Within ωB97M-V//r²SCAN+rVV10, the reaction N-H* + AlCl3 → N-AlCl2* + HCl (first ligand exchange) on AlN(10-10) with full NH2 coverage of the surface Al sites and full H coverage of the surface N sites (one per site) (cell cross-section 0.93 nm² parallel to the surface) (remark: r2SCAN+rVV10 missed its lab check on barriers) is found to have an activation barrier (from the adsorbed state) of 0.79 eV, a transition-state energy (relative to the separated reactants) of -1.71 eV, a reverse barrier (from the adsorbed products) of 0.45 eV and an overall barrier (largest rise from any state to a later one, desorption included) of 1.44 eV.
The Ti-B pair (Ti on Cu's site and interstitial B) in Cu (copper) in Fm-3m, no. 225 (supercell size: 108 sites) was studied in PBEsol on rescaled r²SCAN geometries (remark: not checked against measurements; the lone B has another site of nearly the same energy; only an order of magnitude, with no vibrational entropy), where its log10 of the equilibrium pairing constant (the pairs' concentration over the product of the lone atoms', all per host atom, in dilute solution at 100 °C) equals 4.2 and its log10 of the equilibrium pairing constant (the pairs' concentration over the product of the lone atoms', all per host atom, in dilute solution at 400 °C) equals 2.7.
chlorine interstitial (Cl_i) in amorphous InGaZnO4 (site where the -1 charge state is a chloride anion, Cl coordinated to three Zn atoms at 2.30, 2.51 and 2.68 Å, EF at the conduction band edge, with respect to 1/2 Cl2) was studied in HSE06 (remark: a learned potential made the glass; not checked against measurements; one site in one model), where its formation energy (charge -1) equals -0.30 eV.
Within r²SCAN+rVV10//rev-vdW-DF2, HCl* → Cl* + H* on Cl-precovered Rh(111) (7.0 Cl atoms/nm²) (1.01 nm² of surface per periodic cell) (remark: the same calculation in rev-vdW-DF2 missed its lab check on clean surfaces' barriers; the slab's lower magnetic state isn't used) is found to have an activation barrier from the adsorbed reactant of 0.38 eV and a reverse activation barrier from the separately adsorbed products of 0.82 eV.
Ru(CH3C(O)CHC(CH2)O)(acac) adsorbed on Ru(10-11) (acac: acetylacetonate) was studied in rev-vdW-DF2 (remark: this method missed its lab check), where its formation energy (against Ru(s), CH4(g), H2O(g) and H2(g)) equals 7.66 eV.
Within RPBE, (10-14)[1-210] symmetric tilt grain boundary in hcp Os (remark: the same calculation in r2SCAN missed its lab check) is found to have a grain boundary energy of 2.050 J/m².
gaseous S(O)H2 (name: dihydridooxosulfur) was studied in ωB97M-V//ωB97X-D3(BJ), where its S 3p share of the extra electron's orbital in the fragmented anion equals 97 % and its root-mean-square radius of the extra electron's orbital in the fragmented anion equals 1.4 Å.
electron ionization of gaseous MoO2Cl(NH2) with neutral loss of MoO2Cl to leave NH2⁺ and 2 free electrons was studied in PBE0-D3(BJ)//ωB97X-D3(BJ) (remark: not checked against measurements), where its thermochemical threshold energy at 0 K equals 14.98 eV.
Within PBEsol on HSE06 geometries, the silicon–nitrogen complex (Si_Hf–N_i) in m-hafnium dioxide (charge 0, spin 1/2, about C1 symmetry, nucleus: O with 1 N at 1.33 Å and 2 Hf at 2.14 to 2.15 Å, 1.33 Å from the atom with the most spin) (remark: this charge is never the stable one) is found to have an isotropic ¹⁷O hyperfine coupling a of -5.93 MHz, an axial ¹⁷O hyperfine coupling b (A∥ = a + 2b) of -33.5 MHz and a net spin on the atom (in its Voronoi cell) of 0.195 electrons.
Within transition-state theory on PBE0-D3(BJ), the gas-phase reaction GaH2(NMe2) → GaH + HNMe2 (remark: not checked against measurements) is found to have a log10 of the high-pressure rate constant in s⁻¹ (200 °C) of -12.6, a log10 of the high-pressure rate constant in s⁻¹ (300 °C) of -7.9 and a log10 of the high-pressure rate constant in s⁻¹ (400 °C) of -4.7.
Within PBE0-D3(BJ), gaseous Cu(hfac)(CNMe) (CNMe: methyl isocyanide, hfac: hexafluoroacetylacetonato) is found to have a Cu-O distance (centre to ligand) of 1.970 Å, a Cu-C distance (centre to ligand) of 1.798 Å, an intrinsic atomic orbital charge on the central Cu of 0.77 e and a Bader charge on the central Cu of 0.74 e.
Within r²SCAN-D4//ωB97X-D3(BJ), gaseous MoI5 (name: molybdenum pentaiodide) (remark: not checked against measurements; probably a little low, as the bonds to iodine come out too short) is found to have a vertical electron affinity of 3.20 eV and an anion vertical detachment energy of 3.65 eV.
Within ωB97X-D3(BJ), the HfI4···SiH3N(CH3)2 reactant complex on the gas-phase ligand-exchange pathway to Hf(N(CH3)2)I3 + SiH3I (singlet state) is found to have an entropy at 298 K and 1 bar relative to the separated reactants of -182.1 J/(mol K) and a total Hirshfeld charge on the first reactant's atoms of -0.13 e.
Within RPBE, C at the coincidence-site interface formed by Rh(111) and wurtzite-type AlN(000-1) with N termination (1 solute per 0.75 nm², 4:3 surface unit cell match, twist angle 30°, AlN strain -0.1% and -0.1%) (remark: the same calculation in r2SCAN missed its lab check; an idealized interface, with no sites tried inside the AlN; includes a transfer of charge that parted faces wouldn't have) is found to have a Rice-Wang change in the work of separation per solute atom (negative if embrittling) (solute on the AlN fracture surface) of -1.79 eV.
gaseous CoMe2⁻ (triplet, anion of: dimethylcobalt) was studied in ωB97X-D3(BJ), where its zero-point energy equals 1.821 eV.
Within r²SCAN-D4/SMD//B3LYP-D4, the Si-N bond-breaking reaction in wet etching of silicon nitride by aqueous F⁻ (cluster model SiF3-NHSiH3) (no further explicit waters, etchant at 1 mol/L, associative path) (remark: this method missed its lab check; the change with temperature is unreliable; rough, as its top isn't a saddle; with so few waters the separated reactants lie too high, so the etchant seems too reactive; ωB97M-V's Si-N barriers are far below those from measured etch rates) is found to have a log10 of the Eyring rate per bond in s⁻¹ (80 °C, 1 mol/L of etchant) of -18.5.
Within r²SCAN+rVV10, β-Si3N4(10-10) after exchange of 6.0 N/nm² for F at a F:N ratio of 3:1, starting from the bare surface (simulation cell with a 1.32 nm² cross-section parallel to the surface) (remark: a rebuilt layer, which a real surface needn't reach; from a provisional projection) is found to have a mean F-Si ICOHP (added F bonded to 1 Si) of -9.18 eV and a mean F-Si bond order ICOBI (added F bonded to 1 Si) of 0.69.
a parallel bilayer of Bi2Se3 on InSe midway between AbbA BcAbC and AbbA CaBcA stacking (stacking listed bottom to top, anions in uppercase, layers strained to a common in-plane lattice constant) was studied in HSE06-D3(BJ) on r²SCAN+rVV10 geometries (remark: not checked against measurements; rough at this method's coarser settings), where its electrostatic potential step (vacuum above minus below) equals -2.6 mV.
Within PBEsol + transition-state theory with r²SCAN vibrations, NbSi2 (niobium disilicide) in P6222, no. 180 (off-stoichiometric, +0.2 at.% Nb) (remark: the same calculation in r2SCAN missed its lab check on diffusion in compounds; a lower path may exist) is found to have a Arrhenius activation energy at 300 °C of the net-transport (not tracer) diffusivity of Si (in the basal plane) of 1.92 eV, a log10 of the net-transport (not tracer) diffusivity of Si in cm²/s at 100 °C (in the basal plane) of -29.0, a log10 of the net-transport (not tracer) diffusivity of Si in cm²/s at 300 °C (in the basal plane) of -19.9 and a log10 of the net-transport (not tracer) diffusivity of Si in cm²/s at 400 °C (in the basal plane) of -17.4.
Within r²SCAN+rVV10, NH3 adsorbed on the clean ZrN(100) surface (0.73 intact molecules per nm²) (remark: the program warned about an electronic state) is found to have a shortest bond from adsorbate N to surface Zr of 2.44 Å and a largest change in N-H bond length on adsorption of 0.003 Å.
Tetraisopropoxohafnium adsorbed on amorphous WO3, OH coverage 4.1 nm⁻² (native WOx model) (cell footprint 1.46 nm²) was studied in rev-vdW-DF2//r²SCAN+rVV10 (remark: not checked against measurements; one patch of a glass that a learned potential made), where its molecular adsorption energy (negative if bound) equals -1.96 eV.
Within HSE06, O-site N in amorphous In-Ga mixed oxide ([In]:[Ga] = 3:1) (original O-site coordination: 1 Ga + 3 In at 1.93, 2.14, 2.16 and 2.27 Å, respectively) (remark: a learned potential made the glass; not checked against measurements, and a related check on crystals missed; a single hole may be bound too weakly; one site in one model) is found to have an effective correlation energy U of -0.85 eV.
Within r²SCAN with semicore states, an In atom (bonded to 5 O at 2.08 to 2.27 Å) in amorphous InGaZnO_x (In/Ga/Zn molar ratio 1/2/1) (pristine, quenched model 3) (remark: such values missed their lab check, which had only other elements; a learned potential made the glass; the sign means little, as η is near 1) is found to have a quadrupole coupling C_Q of ¹¹⁵In of 118 MHz.
The etch step *ZrF4 + HCl(g) → *ZrF4-Cl + H (on 1 O) (HCl splitting its H-Cl bond) on fluorinated monoclinic ZrO2(-111), with 18.0 F per nm² (at a site with one Zr that starts bonded to O at 1.97, O at 1.99, O at 2.24, F at 2.02, F at 2.07, F at 2.16 and F at 2.36 Å, 1.33 nm² cell) was studied in rev-vdW-DF2//r²SCAN+rVV10 (remark: not checked against measurements; the product is barely a minimum; the surface is metastable, as it has a lower form), where its reaction energy (from the separated reactants to the product) equals 1.21 eV.
Within PBEsol, Ca-substituted SrTiO3 perovskite (1 Ca replacing Ti, 1 O vacancy, 8-f.u. cell) (lowest-energy config. found, stress = 0, SG P1, pseudocubic a ≤ b ≤ c, single domain, 0 K, const. strain) (remark: the same calculation in r2SCAN+rVV10 missed its lab check; seems to include a switch that may be irreversible; the cell is polar, so this may be a frozen ferroelectric's response; omits the quantum motion that keeps real SrTiO3 non-polar) is found to have a permittivity between fields of ±1 MV/cm (along b) of 215, a polarization induced by 1 MV/cm (along b, in the stiffer sense) of 7.35 μC/cm², an energy density stored at 1 MV/cm (along b, in the stiffer sense) of 3.19 J/cm³, a polarization induced by 1 MV/cm (along b, in the softer sense) of 30.56 μC/cm² and an energy density stored at 1 MV/cm (along b, in the softer sense) of 6.24 J/cm³.
Within r2SCAN, C15 CuBe2 (remark: not checked against measurements) is found to have a Fermi surface area summed over both spins of 22.9 Å⁻², a mean Fermi velocity of 9.42 ×10⁵ m/s and a density of states at the Fermi level of 0.139 states/(eV atom).
Within RPBE ΔSCF on r²SCAN+rVV10 geometries, an N atom (in C5H4N; bonded to 2 C, and to Ir of the surface) of reacted pyridine (split into C5H4N (on Ir and O) and H (on Ir)) on (2×2) phase of fcc-site O on Ir(111) at 1/4 ML coverage (at a coverage of 0.98/nm²) (remark: its lab check passed, but had no case like this; other products may be lower) is found to have a core-level N 1s binding energy (from the Fermi level, calibrated to one measured line) of 398.85 eV.
Within HSE06, interstitial O in amorphous Ga-Zn-O with an Ga/Zn atomic ratio of 1/5 (site where the 0 charge state forms a peroxide anion, each O coordinated to two Zn, at 2.03 and 2.04 Å for one O and 1.90 and 2.16 Å for the other) (remark: a learned potential made the glass; not checked against measurements, and a related check on crystals missed; the RPA puts such levels lower in energy; one site in one model) is found to have a transition level below conduction band (0/-2) of 1.38 eV.
The reaction Si-O + H2O → Si-OH + H-O of one molecule with one Si-O bond in glassy Si4O5N2 (attack on Si bonded to 3 O and 1 N, cleaving one typical 1.61 Å bond to O that bridges 2 Si at 149°) was studied in transition-state theory on r²SCAN+rVV10 (remark: not checked against measurements; a learned potential made the glass; may be several orders of magnitude too high; no tunnelling or back reaction), where its log10 of the rate constant in s⁻¹ (once the molecule is beside the bond, 25 °C) equals -21.5 and its log10 of the rate per bond in s⁻¹ (in equilibrium with the gas at 1 bar, 25 °C) equals -27.1.
Within r²SCAN+rVV10, 1,2,4-triazole adsorbed on amorphous SiO2 with 4.1 OH per nm² (0.69 intact molecules per nm²) (remark: distant slab atoms move, so it may depend on the cell's size; one small patch, and a learned potential made the glass; the surface is metastable, as it has a lower form) is found to have a shortest hydrogen bond (O-H···N, from the surface's H to the acceptor) of 1.81 Å, a largest change in N-H bond length on adsorption of 0.016 Å, a largest change in C-N bond length on adsorption of -0.012 Å and a largest change in C-H bond length on adsorption of -0.002 Å.
Within transition-state theory on HSE06-D3(BJ)//r²SCAN+rVV10, the reaction O-[C5H13O2Si]* + MoCl5 → O-MoCl4* + [C5H13O2Si]Cl at a full inhibitor layer of trimethoxy(propyl)silane (bound by Si(nPr)(OMe)3 + H* → SiC5H13O2* + CH4O; 2.0 per nm²) on amorphous TiO2 surface bearing 4.1 OH groups per nm² (lateral cell area 1.46 nm², under 10 Pa of gas) (remark: not checked against measurements; an unconfirmed saddle; one patch of a glass that a learned potential made; with estimated vibrations) is found to have a log10 of the net rate per site in s⁻¹, ignoring competing reactions (250 °C) of -9.9, a log10 of the net rate per site in s⁻¹, ignoring competing reactions (400 °C) of -8.0 and a log10 of the net rate per site in s⁻¹, ignoring competing reactions (550 °C) of -6.8.
a vacancy of Se beside a vacancy of Se across the layer in free-standing monolayer GeSe (puckered) was studied in HSE06 (remark: the defect holds the carrier little better than the perfect sheet does; the same atoms are lower as another defect; an unsure charge correction; such values missed their lab check), where its transition level above valence band (-1/-2) equals 1.94 eV, its transition level below conduction band (-1/-2) equals -0.03 eV and its transition level relative to the vacuum level (-1/-2) equals -3.17 eV.